Computed values

formula; symmetry; method; result
RhPdGe2; Pmn21; r2SCAN; "interband ε2 (0.5 eV) 14; interband ε2 (0.75 eV) 12; interband ε2 (1 eV) 17; interband ε2 (1.25 eV) 23; interband ε2 (1.5 eV) 23; interband ε2 (2 eV) 22"
Si2C2H3Cl5; P-1; r2SCAN+rVV10; "elastic constant (C45) -1.8 GPa; elastic constant (C46) -2.5 GPa; elastic constant (C56) -1.6 GPa"